Simulation summary

According to harmonic transition-state theory on rev-vdW-DF2, the reaction Co(PF3)2* → Co(PF3)* + PF3* on Co/Si-terminated CoSi2(110) (remark: this method missed its lab check on barriers) has a log10 of the forward rate constant in s⁻¹ (200 °C) of 9.0, a log10 of the forward rate constant in s⁻¹ (300 °C) of 9.7, a log10 of the forward rate constant in s⁻¹ (400 °C) of 10.2 and a log10 of the backward rate constant in s⁻¹ (300 °C, per site at unit coverages) of -4.9.
At the r2SCAN+rVV10 level, Al,W co-doped antipolar orthorhombic Pbca Hf₀.₅Zr₀.₅O₂ with 6.25% Al and 3.12% W on the cation sites (stress-free, one quasi-random Zr15Hf14Al2WO64 cell) shows a mean Bader charge of Al of 2.60 e, a mean Bader charge of Hf of 2.73 e, a mean Bader charge of Zr of 2.69 e, a mean Bader charge of W of 3.13 e and a mean Bader charge of O of -1.36 e.